DFT results

When a surface W atom (bonded to 10 W, and to O and C of the adsorbate; level with the adsorbate-free surface's top heavy atom) beside reacted CoCp(CO)2 (split into C6H5CoO (on W) and CO (on W)) on clean W(110) surface (coverage 0.88 per nm²) is calculated with r2SCAN+rVV10 (remark: other products may be lower), the shortest W-W bond distance is 2.69 Å, the longest W–W bond is 3.32 Å, the substrate–adsorbate bond distance d(W–O) is 2.12 Å and the substrate–adsorbate bond distance d(W–C) is 2.25 Å.

When the reaction CF3C2H4SH → C3H4F3S* + H* (by S-H scission, opening one of the surface's Si-O bonds) on amorphous SiO2 with 4.1 OH per nm² (1.45 nm² cell) is calculated with r2SCAN+rVV10 (remark: not checked against measurements; one patch of a glass that a learned potential made; the slab has a lower form), the reaction energy from the separated reactants to the adsorbed products is -0.50 eV.

When CHCHCHCHCHCHO(a) → CHCHCHCHCHCO(a) + H(a) on the Rh(111) facet is calculated with harmonic transition-state theory on rev-vdW-DF2 (remark: this method missed its lab check on barriers), the 200 °C forward rate constant, log10(k/s⁻¹) is 10.7, the 300 °C forward rate constant, log10(k/s⁻¹) is 11.1, the 400 °C forward rate constant, log10(k/s⁻¹) is 11.5 and the log10(k_rev/s⁻¹) at 300 °C, per site at unit coverages is 7.0.

When gaseous TiCp2Me (name: bis(cyclopentadienyl)(methyl)titanium) is calculated with PBE0-D3(BJ)//ωB97X-D3(BJ) (remark: not checked against measurements), the ionization energy without geometry relaxation is 6.29 eV, the first adiabatic ionization energy is 6.26 eV, the EA_vert is 0.14 eV, the EA_ad is 0.36 eV and the E(neutral) − E(anion) at the anion's equilibrium geometry is 0.39 eV.

We ran r2SCAN on an ordered substitutional alloy with Si occupying 1/8 of the Al sites in AlN (P6_3mc) (wurtzite structure, neutral Al7SiN8 cell of symmetry P3m1) and found that its average lattice constant a (per host unit cell) is 3.093 Å, its c_avg (host-cell basis) is 4.995 Å and its solute-induced change in volume ΔV per atom of silicon, referenced to the pure matrix is -0.7 Å^3.

When gaseous CF3CHCF3 is calculated with ωB97M-V//ωB97X-D3(BJ) (remark: not checked against measurements), the adiabatic IE with rearrangement upon ionization is 9.27 eV.

We ran scalar-relativistic r2SCAN on an isolated pair of neutral Ag and I atoms (lowest electronic state found) and found that its energy spacing of the two most stable electronic configurations identified at an interatomic distance of 0.35 Å is 0.49 eV, its energy spacing of the two most stable electronic configurations identified at an interatomic distance of 0.4 Å is 0.45 eV, its energy spacing of the two most stable electronic configurations identified at an interatomic distance of 0.45 Å is 0.96 eV, its energy spacing of the two most stable electronic configurations identified at an interatomic distance of 0.6 Å is 0.35 eV, its energy spacing of the two most stable electronic configurations identified at an interatomic distance of 0.7 Å is 0.15 eV and its energy spacing of the two most stable electronic configurations identified at an interatomic distance of 0.8 Å is 0.10 eV.

We ran r2SCAN on Mg replacing Si in 4H-SiC (on the 2a site with 4 C neighbours at a mean 1.88 Å) (remark: a lower state may be missing) and found that its unpaired electron count at charge -1 is 1 and its unpaired electron count at charge -2 is 0.0.

We ran CCSD(T)//ωB97X-D3(BJ) on the gas-phase ion-pair formation e⁻ + Co(CO)(NO)(OH2) → Co(NO)(OH2)⁻ (as loosely held pieces) + CO⁺ + e⁻ (remark: not checked against measurements; some of this molecule's thresholds have a large triples correction) and found that its thermochemical threshold at 0 K is 15.26 eV.

We ran r2SCAN+rVV10 on a slab model of the orthorhombic Pbcn HfO2 (111) surface (free-standing, 8 cation layers) (indexed on a 4.9 × 5.7 × 5.2 Å cell, bare) (remark: not checked against measurements) and found that its avg. bond length (cation layer no. 1 from the surface, top/bottom avg.) is 2.046 Å, its avg. bond length (cation layer no. 2 from the surface, top/bottom avg.) is 2.080 Å, its avg. bond length (cation layer no. 3 from the surface, top/bottom avg.) is 2.080 Å and its avg. bond length (cation layer no. 4 from the surface, top/bottom avg.) is 2.082 Å.

We ran ωB97M-V//ωB97X-D3(BJ) on the fragmentation pathway [HfClBr3]⁺ → HfBr3 + [Cl]⁺ (gas phase) (remark: not checked against measurements) and found that its dissociation energy at 0 K is 7.69 eV.

When NH2N(a) → NHN(a) + H(a) on the Ru(0001) facet is calculated with optB88-vdW//rev-vdW-DF2 (remark: not checked against measurements), the reaction energy E_rxn, non-interacting separate adsorbates is 0.03 eV.

When HfO2:Nd (Pca2₁, 6.25% cation-site substitution, 1.56% of O sites vacant for charge balance) ((111) film at +2% biaxial strain, one quasi-random Hf30Nd2O63 cell) is calculated with r2SCAN+rVV10, the effective coordination number of neodymium is 6.5, the average bond length lav of Nd is 2.362 Å, the effective coordination number of hafnium is 6.5, the average bond length lav of Hf is 2.137 Å, the effective coordination number of oxygen is 3.3 and the average bond length lav of O is 2.144 Å.

When C replacing O in sapphire (Al2O3) is calculated with DD-RSH-CAM, the nearest-neighbour C–Al distance, charge state -2 is 1.83 Å and the off-center displacement of C (charge state -2) is 0.01 Å.

We ran PBE0-D3(BJ)//ωB97X-D3(BJ) on the unimolecular decomposition of AsFBr(g) to AsF(g) and Br(g) (remark: not checked against measurements) and found that its bond dissociation energy D_0 is 2.81 eV.

When interstitial F in amorphous In-Zn oxide (In:Zn = 2:1) (at a site where it rests at charge -1 as a fluoride ion, with F bonded to In at 2.15 Å, In at 2.29 Å, Fermi level at the conduction band minimum, against ½F2) is calculated with HSE06 (relaxed in HSE06) (remark: a learned potential made the glass; not checked against measurements; one site in one model), the E^f (q = -1) is -3.23 eV.

We ran r2SCAN on an O atom (bonded to 2 In and 3 Zn; 3.18 Å from the defect) at an O vacancy holding one H (charge -1; as H on metal; the missing O was bonded to 2 In and 1 Zn; nearest metals In at 1.6 Å, In at 1.8 Å, Zn at 2.3 Å, In at 3.2 Å and In at 3.3 Å) in non-crystalline In-Zn oxide of metal composition In:Zn = 1:1 (remark: not checked against measurements; a learned potential made the glass; the structure isn't a minimum in HSE06; it may ionize in a larger cell; metals trap two of the electrons, and in HSE06 such forms are almost never as stable as charge +1; without the cell's charged background, about 0.2 eV higher per unit of positive charge; with the core hole its sign may differ) and found that its initial-state O 1s core-level binding energy shift relative to the O average in the defect-free film is 0.07 eV and its O 1s BE shift (initial state only, same atom, defective minus pristine) is 0.03 eV.

When the reaction Co(CO)3(NO)(g) + 2 SiH4(g) → CoSi2(s) + 3 CO(g) + 3/2 H2(g) + NH3(g) + H2O(g) is calculated with ωB97M(2) with measured sublimation enthalpies and rev-vdW-DF2's formation energy of the solid (remark: the same calculation in ωB97M-V missed its lab check), the enthalpy of reaction at 298 K is -1.44 eV.

When an isolated pair of neutral Kr and Hg atoms (lowest electronic state found, relative to the separate atoms) is calculated with scalar-relativistic MP2 (remark: not checked against measurements), the interaction energy ΔE_int at 0.5 Å is 3408.3 eV, the interaction energy ΔE_int at 0.6 Å is 1831.9 eV, the interaction energy ΔE_int at 0.7 Å is 1069.4 eV, the interaction energy ΔE_int at 0.8 Å is 651.5 eV, the interaction energy ΔE_int at 0.9 Å is 402.8 eV and the interaction energy ΔE_int at 1 Å is 252.8 eV.

When the reaction MoBr3* → MoBr2* + Br* on Mo(111) is calculated with harmonic transition-state theory on optB88-vdW//rev-vdW-DF2 (remark: the same calculation in rev-vdW-DF2 missed its lab check on barriers; the saddle is mainly another motion than the bond's breaking), the 200 °C forward rate constant, log10(k/s⁻¹) is 11.4, the 300 °C forward rate constant, log10(k/s⁻¹) is 11.6, the 400 °C forward rate constant, log10(k/s⁻¹) is 11.7 and the log10(k_rev/s⁻¹) at 300 °C, per site at unit coverages is 9.3.

We ran CCSD(T)//ωB97X-D3(BJ) on the gas-phase dissociative ionization e⁻ + [CuCl]2 → CuCl⁺ + CuCl + 2 e⁻ (remark: not checked against measurements) and found that its thermochemical threshold at 0 K is 12.47 eV.

We ran rev-vdW-DF2 on adsorbed C2H4 on the clean (001) surface of C54-TiSi2 (coverage 0.64 per nm², intact) (remark: the thin slab distorts; the surface is metastable, as it has a lower form) and found that its shortest bond from adsorbate C to surface Si is 1.97 Å.

When gaseous MoCp(allyl)(CO)⁺ (doublet, cation of: (allyl)(carbonyl)(cyclopentadienyl)molybdenum) is calculated with ωB97X-D3(BJ), the minimum center–ligand bond length r(Mo–C) is 2.061 Å, the maximum centre-to-ligand Mo–C distance is 2.354 Å, the ∠(C–Mo–Cp_cent) is 109 °, the C-Mo-allyl angle is 110 degrees and the Cp-Mo-allyl angle is 137 degrees.

We ran HSE06 on r2SCAN geometries on an O vacancy (charge +1; the missing O was bonded to 1 In, 2 Ga and 1 Zn; nearest metals Ga at 1.8 Å, In at 2.3 Å, Zn at 2.7 Å, Ga at 2.8 Å and Zn at 3.2 Å) in amorphous In-Ga-Zn oxide (In:Ga:Zn = 1:4:1) (remark: not checked against measurements; a learned potential made the glass; this form is never the stable one in HSE06) and found that its rms EPR linewidth ΔB_rms (whole pattern, In, Ga and H hyperfine structure) is 132.5 mT, its standard deviation of the full EPR spectrum due to In, Ga and H hyperfine splittings excluding the largest-contributing nucleus is 74.1 mT and its normalized participation ratio of the spin density (~170-atom cell) is 0.037.

We ran r2SCAN on an isolated [110] nanowire with a diameter of 0.8 nm, made of NbAs (I4_1md) (14 atoms per repeat, as Nb7As7, 300 K, current along the wire, by projection on atomic spheres) (remark: partly reconstructed from the ideal cut; another spin state competes) and found that its ballistic conductance fraction at undercoordinated sites is 92.0 %.

When an isolated pair of neutral He and O atoms (lowest electronic state found, spin-unrestricted) is calculated with scalar-relativistic r2SCAN, the ⟨S²⟩ value at R = 2 Å is 2.01, the ⟨S²⟩ value at R = 2.2 Å is 2.01 and the ⟨S²⟩ value at R = 2.4 Å is 2.01.

When one Co atom on a free-standing 1H-MoSe2 sheet with an O impurity on one Se site of the upper surface (where it lands from above) is calculated with r2SCAN+rVV10 (remark: this method missed its lab check), the z coordinate relative to the sheet's mid-plane is 2.57 Å.

We ran ωB97X-D3(BJ) on gaseous HfF3 and found that its μ is 0.02 D.

When the gas-phase reaction YBr → Y + Br is calculated with CCSD(T)//PBE0-D3(BJ) (remark: not checked against measurements; the program warned about an electronic state), the bond dissociation enthalpy at 298 K is 446.4 kJ/mol.

We ran r2SCAN ΔSCF on r2SCAN+rVV10 geometries on an S atom (bonded to H and C, and to 2 Co of the surface) of intact adsorbed MeSH on clean Co(0001) surface (coverage 1.19 per nm²) (remark: its lab check passed, but had no case like this; at best metastable, as a reacted form is lower) and found that its S 2p3/2 core-electron binding energy (CEBE) from EF on a scale anchored to one measured line is 163.98 eV.

We ran LAK on r2SCAN+rVV10 geometries on 2H-MoSe2 (P63/mmc) substitutionally doped with phosphorus to 5.0×10²⁰ cm⁻³ (1.56% of the selenium sites) (bulk layered crystal, periodic array of neutral dopants, at the undoped r2SCAN+rVV10 lattice, no spin-orbit coupling) (remark: the same calculation in HSE06 missed its lab check) and found that its optical effective mass of the undoped host at the same hole concentration in the rigid-band approximation is 0.987 m₀ and its unscreened plasmon energy of the undoped host at matched hole density in the rigid-band approximation (RBA) is 0.840 eV.

We ran ωB97M-V//ωB97X-D3(BJ) on the reaction CuCl(OH2)(g) → CuCl(g) + H2O(g) (remark: not checked against measurements) and found that its bond dissociation energy D_0 is 1.15 eV.